compound  symmetry  system  theory  remark  result
TiHfMgSrO₆  Pmmm  -  GGA-PBEsol  doubtful: it includes the strain energy of another functional's geometry  formation energy per atom -2.93 eV/atom
ReMo3S8  Imm2  -  optB88-vdW  -  formation energy per atom -0.92 eV/atom
CaMgAsBr  Pmm2  -  GGA-PBE  doubtful: it relaxed to a cell whose proportions differ from the given one's by over 8%  electron effective mass m* 0.21 m_0
ZrVN  Pmn21  -  GGA-PBE  -  formation energy per atom -0.98 eV/atom
W₄GeSi₇  Amm2  under 8 GPa pressure  vdW-DF-cx  -  DOS within ~0.4 eV of E_F 0.120 states/eV per atom
TaTi₂HfO₈  Cmmm  -  GGA-PBEsol  -  mass density 7.166 g/cm³; mean nearest-neighbour distance 1.991 Å; a 6.623 Å; b lattice parameter 6.666 Å; c lattice constant 6.121 Å; mean distance d_avg of the 6 nearest atoms from the Ta site 1.992 Å
InScN₂  R3̄m  -  DFT-LDA  -  volume per atom 11.7 Å³/atom
Sb2Se2Te  R-3m  +2% biaxial strain in the (0001) plane, other dimensions held  HSE06@PBE  -  calculated direct band gap 0.526 eV
Pb₃Sn₂Si₃  P3m1  -  MACE-MPA-0 (machine-learned potential)  -  lowest Γ-point phonon frequency excluding acoustic modes (imaginary reported as negative) 20.42 1/cm
NiCo₂Fe₃  P4/mmm  -  GGA-PBEsol  -  formation energy per atom 0.02 eV/atom
niobium gallium carbide MAX phase  P6₃/mmc  in the Nb₂AlC lattice  GGA-PBE  -  DOS within ~0.2 eV of E_F 0.436 states/eV per atom
ZrMoO5  Pm  +2% biaxial strain in the (010) plane  GGA-PBEsol  -  maximum first-shell bond length around oxygen 2.226 Å; out-of-plane strain ε_⊥ for the (010) orientation -0.413 %